Q: What does PBEsol give for W3ZrS4Se4 in P-6m2 (+2.4% biaxial strain in the (0001) plane, other dimensions held)?
A: The density of states within about 0.4 eV of the Fermi level is 0.190 states/eV per atom.